formula	space group	case	method	average lateral strain [%]
rhombohedral Ta2LiNaO6	#146	-1.5% uniaxial strain along [1-100]	DFT-PBEsol	0.322
4H-SiC	-	-2.4% uniaxial strain along [0001]	DFT-PBEsol	0.253
WMo3S7Se	P3m1	-1.5% uniaxial strain along [1-100]	PBE+D3(BJ)	0.272
trigonal HfTiCrN3	#156	-2.4% uniaxial strain along [0001]	DFT-PBEsol	0.673
h-BN	#194	-0.8% uniaxial strain along [1-100]	rev-vdW-DF2	0.069
trigonal Gd2O2Se	#164	-3.6% uniaxial strain along [0001]	DFT-PBE	1.072
rhombohedral SnNiAs2	#160	+2% uniaxial strain along [11-20]	DFT-PBE	-0.771
La3FeAl2O9	P4/mmm	+3% uniaxial strain along [001]	DFT-PBE	-0.508
rhombohedral BiSbSe3	#160	-0.5% uniaxial strain along [11-20]	PBE+D3(BJ)	0.164
HCdOCl	P63mc	+1.2% uniaxial strain along [11-20]	DFT-PBE	-0.461
trigonal Sn3Si3C4Ge2	#156	-1% uniaxial strain along [1-100]	rev-vdW-DF2	0.256
tetragonal Ni4Fe3Mn	#139	+1% uniaxial strain along [001]	DFT-PBE	-0.571
wurtzite GaP	#186	+1.2% uniaxial strain along [11-20]	DFT-PBE	-0.247
trigonal MoWTa2Se8	#156	+0.75% uniaxial strain along [11-20]	PBE+D3(BJ)	-0.145
rhombohedral BaTiO3	R3m	+1.6% uniaxial strain along [0001]	DFT-PBEsol	-0.167
tetragonal HgRu2Si	#123	+1.2% uniaxial strain along [110]	DFT-PBEsol	-0.412
rhombohedral In3ScO6	#146	-1% uniaxial strain along [11-20]	DFT (LDA)	0.377
rhombohedral NbTi4N5	#166	+0.8% uniaxial strain along [0001]	DFT-PBEsol	-0.237
tetragonal NbTaN	#129	-1.6% uniaxial strain along [110]	DFT-PBEsol	0.484
trigonal AlInN2	#156	-0.5% uniaxial strain along [0001]	DFT-PBEsol	0.132
MgCo6Ge6	P6/mmm	+1.2% uniaxial strain along [11-20]	DFT-r2SCAN	-0.246
trigonal Al5Cu	#164	-4.5% uniaxial strain along [0001]	DFT-PBEsol	2.355
Sr2RuNbO6	P4/mmm	-2% uniaxial strain along [001]	DFT-PBEsol	0.485
trigonal Sn2K2AsSb	#156	+1% uniaxial strain along [1-100]	DFT-PBE	-0.277